Simulation summary

Pd2Si in P-62m, dissolved Li, rich limits set by the pure elements or spontaneous vacancies, ignoring other compounds; r2SCAN (remark: this method missed its lab check; this route is in doubt); equilibrium activation energy for diffusion by the Pd vacancy mechanism, relative to its most stable site (Pd-rich limit) 4.09 eV; equilibrium activation energy Q for diffusion via Pd vacancies in the Si-rich limit, measured from its lowest-energy site 1.66 eV